{"compound": "Si + S system (two neutral atoms in free space)", "system": "lowest electronic state found, relative to the separate atoms", "method": "scalar-relativistic CCSD(T)", "remark": "not checked against measurements", "interatomic potential at 1 Å [eV]": 60.65, "interatomic potential at 1.1 Å [eV]": 39.09, "interatomic potential at 1.2 Å [eV]": 23.25, "interatomic potential at 1.3 Å [eV]": 12.09, "interatomic potential at 1.4 Å [eV]": 4.592, "interatomic potential at 1.5 Å [eV]": -0.244}
{"compound": "an isolated pair of neutral Li atoms", "system": "lowest electronic state found, relative to the separate atoms", "method": "scalar-relativistic Hartree-Fock", "remark": "not checked against measurements", "interatomic potential at 2 Å [eV]": 0.594, "interatomic potential at 2.2 Å [eV]": 0.197}
{"compound": "an isolated pair of neutral Kr and Bi atoms", "system": "lowest electronic state found, relative to the separate atoms", "method": "scalar-relativistic r2SCAN", "remark": "not checked against measurements", "interatomic potential at 0.35 Å [eV]": 10197.0, "interatomic potential at 0.4 Å [eV]": 7048.8, "interatomic potential at 0.45 Å [eV]": 4964.5, "interatomic potential at 0.5 Å [eV]": 3548.1, "interatomic potential at 0.6 Å [eV]": 1943.2, "interatomic potential at 0.7 Å [eV]": 1147.8}
{"compound": "Br + Zr system (two neutral atoms in free space)", "system": "lowest electronic state found, relative to the separate atoms", "method": "scalar-relativistic LDA", "remark": "not checked against measurements", "interatomic potential at 1.3 Å [eV]": 50.86, "interatomic potential at 1.4 Å [eV]": 32.45, "interatomic potential at 1.5 Å [eV]": 19.72, "interatomic potential at 1.6 Å [eV]": 11.08, "interatomic potential at 1.8 Å [eV]": 1.244, "interatomic potential at 2 Å [eV]": -3.083}
{"compound": "Zr + In system (two neutral atoms in free space)", "system": "lowest electronic state found, relative to the separate atoms", "method": "scalar-relativistic CCSD(T)", "remark": "not checked against measurements; less sure, as one determinant describes the pair poorly", "interatomic potential at 1.8 Å [eV]": 9.810, "interatomic potential at 2.6 Å [eV]": -1.000}
{"compound": "an isolated pair of neutral F and Sc atoms", "system": "lowest electronic state found, relative to the separate atoms", "method": "scalar-relativistic ωB97M-V", "remark": "not checked against measurements", "interatomic potential at 1.5 Å [eV]": -4.256}
{"compound": "Cr + Zr system (two neutral atoms in free space)", "system": "lowest electronic state found, relative to the separate atoms", "method": "scalar-relativistic LDA", "remark": "not checked against measurements", "interatomic potential at 0.25 Å [eV]": 9875.4, "interatomic potential at 0.3 Å [eV]": 6562.9, "interatomic potential at 0.35 Å [eV]": 4376.0, "interatomic potential at 0.4 Å [eV]": 3022.3, "interatomic potential at 0.45 Å [eV]": 2167.6, "interatomic potential at 0.5 Å [eV]": 1588.7}
{"compound": "F + V system (two neutral atoms in free space)", "system": "lowest electronic state found, relative to the separate atoms", "method": "scalar-relativistic CCSD(T)", "remark": "not checked against measurements", "interatomic potential at 0.45 Å [eV]": 650.0, "interatomic potential at 0.5 Å [eV]": 467.5, "interatomic potential at 0.6 Å [eV]": 244.6, "interatomic potential at 0.7 Å [eV]": 134.6, "interatomic potential at 0.8 Å [eV]": 78.08, "interatomic potential at 0.9 Å [eV]": 46.25}
{"compound": "an isolated pair of neutral Mn and Tl atoms", "system": "lowest electronic state found, relative to the separate atoms", "method": "scalar-relativistic LDA", "remark": "not checked against measurements", "interatomic potential at 0.7 Å [eV]": 771.1, "interatomic potential at 0.8 Å [eV]": 451.7, "interatomic potential at 0.9 Å [eV]": 277.8}
{"compound": "an isolated pair of neutral S and Hf atoms", "system": "lowest electronic state found, relative to the separate atoms", "method": "scalar-relativistic MP2", "remark": "not checked against measurements; lacks spin-orbit coupling, which matters here", "interatomic potential at 1.8 Å [eV]": -3.686, "interatomic potential at 2 Å [eV]": -6.042}
{"compound": "W + Au system (two neutral atoms in free space)", "system": "lowest electronic state found, relative to the separate atoms", "method": "scalar-relativistic LDA", "remark": "not checked against measurements; lacks spin-orbit coupling, which matters here", "interatomic potential at 1.1 Å [eV]": 189.3, "interatomic potential at 1.2 Å [eV]": 117.7, "interatomic potential at 1.3 Å [eV]": 73.54, "interatomic potential at 1.4 Å [eV]": 45.70, "interatomic potential at 1.5 Å [eV]": 28.00, "interatomic potential at 1.6 Å [eV]": 16.58}
{"compound": "Ca + Au system (two neutral atoms in free space)", "system": "lowest electronic state found, relative to the separate atoms", "method": "scalar-relativistic MP2", "remark": "not checked against measurements", "interatomic potential at 1.1 Å [eV]": 101.1, "interatomic potential at 1.2 Å [eV]": 65.37, "interatomic potential at 1.3 Å [eV]": 42.37, "interatomic potential at 1.4 Å [eV]": 27.45, "interatomic potential at 1.5 Å [eV]": 17.74, "interatomic potential at 1.6 Å [eV]": 11.13}
{"compound": "N + V system (two neutral atoms in free space)", "system": "lowest electronic state found, relative to the separate atoms", "method": "scalar-relativistic CCSD(T)", "remark": "not checked against measurements", "interatomic potential at 0.35 Å [eV]": 982.0, "interatomic potential at 0.4 Å [eV]": 710.6, "interatomic potential at 0.45 Å [eV]": 525.4, "interatomic potential at 0.5 Å [eV]": 387.9, "interatomic potential at 0.6 Å [eV]": 208.7, "interatomic potential at 0.7 Å [eV]": 111.2}
{"compound": "Y + Sn system (two neutral atoms in free space)", "system": "lowest electronic state found, relative to the separate atoms", "method": "scalar-relativistic Hartree-Fock", "remark": "not checked against measurements", "interatomic potential at 0.3 Å [eV]": 11422.0, "interatomic potential at 0.35 Å [eV]": 7853.7, "interatomic potential at 0.4 Å [eV]": 5432.6, "interatomic potential at 0.45 Å [eV]": 3858.4, "interatomic potential at 0.5 Å [eV]": 2837.2, "interatomic potential at 0.6 Å [eV]": 1644.5}
{"compound": "F + Na system (two neutral atoms in free space)", "system": "lowest electronic state found, relative to the separate atoms", "method": "scalar-relativistic MP2", "remark": "not checked against measurements; less sure, as one determinant describes the pair poorly", "interatomic potential at 0.125 Å [eV]": 5308.7}
{"compound": "Zn + Xe system (two neutral atoms in free space)", "system": "lowest electronic state found, relative to the separate atoms", "method": "scalar-relativistic CCSD(T)", "remark": "not checked against measurements", "interatomic potential at 1 Å [eV]": 179.6, "interatomic potential at 1.1 Å [eV]": 115.3, "interatomic potential at 1.2 Å [eV]": 76.32, "interatomic potential at 1.3 Å [eV]": 51.74, "interatomic potential at 1.4 Å [eV]": 35.70, "interatomic potential at 1.5 Å [eV]": 24.95}
{"compound": "Na + Re system (two neutral atoms in free space)", "system": "lowest electronic state found, relative to the separate atoms", "method": "scalar-relativistic PBE0", "remark": "not checked against measurements; lacks spin-orbit coupling, which matters here", "interatomic potential at 0.9 Å [eV]": 148.5, "interatomic potential at 1 Å [eV]": 96.57, "interatomic potential at 1.1 Å [eV]": 63.24, "interatomic potential at 1.2 Å [eV]": 41.98, "interatomic potential at 1.3 Å [eV]": 28.21, "interatomic potential at 1.4 Å [eV]": 18.93}
{"compound": "an isolated pair of neutral Be atoms", "system": "lowest electronic state found, relative to the separate atoms", "method": "scalar-relativistic LDA", "remark": "not checked against measurements", "interatomic potential at 0.6 Å [eV]": 41.36, "interatomic potential at 0.7 Å [eV]": 28.02, "interatomic potential at 0.8 Å [eV]": 20.24, "interatomic potential at 0.9 Å [eV]": 15.09, "interatomic potential at 1 Å [eV]": 11.22, "interatomic potential at 1.1 Å [eV]": 8.174}
{"compound": "an isolated pair of neutral Sc and Re atoms", "system": "lowest electronic state found, relative to the separate atoms", "method": "scalar-relativistic MP2", "remark": "not checked against measurements", "interatomic potential at 0.9 Å [eV]": 214.6}
{"compound": "B + La system (two neutral atoms in free space)", "system": "lowest electronic state found, relative to the separate atoms", "method": "scalar-relativistic MP2", "remark": "not checked against measurements", "interatomic potential at 1.8 Å [eV]": -1.508, "interatomic potential at 2 Å [eV]": -2.428}
{"compound": "an isolated pair of neutral Y and Ta atoms", "system": "lowest electronic state found, relative to the separate atoms", "method": "scalar-relativistic MP2", "remark": "not checked against measurements; lacks spin-orbit coupling, which matters here; far from CCSD(T), as second order isn't enough", "interatomic potential at 1.5 Å [eV]": 19.80, "interatomic potential at 1.6 Å [eV]": 10.92, "interatomic potential at 1.8 Å [eV]": 1.992}
{"compound": "La + Bi system (two neutral atoms in free space)", "system": "lowest electronic state found, relative to the separate atoms", "method": "scalar-relativistic ωB97M-V", "remark": "not checked against measurements; lacks spin-orbit coupling, which matters here", "interatomic potential at 1.2 Å [eV]": 176.2, "interatomic potential at 1.3 Å [eV]": 121.4, "interatomic potential at 1.4 Å [eV]": 84.72, "interatomic potential at 1.5 Å [eV]": 59.39, "interatomic potential at 1.6 Å [eV]": 41.61, "interatomic potential at 1.8 Å [eV]": 19.68}
{"compound": "an isolated pair of neutral B and Pd atoms", "system": "lowest electronic state found, relative to the separate atoms", "method": "scalar-relativistic ωB97M-V", "remark": "not checked against measurements", "interatomic potential at 1.5 Å [eV]": -2.034}
{"compound": "Ne + S system (two neutral atoms in free space)", "system": "lowest electronic state found, relative to the separate atoms", "method": "scalar-relativistic CCSD(T)", "remark": "not checked against measurements", "interatomic potential at 2.4 Å [eV]": 0.296, "interatomic potential at 2.6 Å [eV]": 0.130, "interatomic potential at 2.8 Å [eV]": 0.051}